- orthorhombic TaTe$_4$ (tantalum telluride) (Cccm, no. 66), Co$_\text{Ta}$, substituted fraction x = 1/8: DFT-PBEsol ΔE$_{sub}$ 2.0 eV
- trigonal NiSe$_2$ (nickel selenide) (P$\bar{3}$m1, no. 164), sheet, number of layers: 1: HISS computed bandgap energy 0.6 eV
- RuRh4Al5 (P4/mmm): r²SCAN+SOC (remark: doubtful: it includes the strain energy of another functional's geometry) E$_f$ -1.1 eV per atom
- Ti5V7 (P-3m1), (10-10) surface, 8.6 Å film: HSE12s DOS within ~0.2 eV of E$_F$ 0.971 states/eV per atom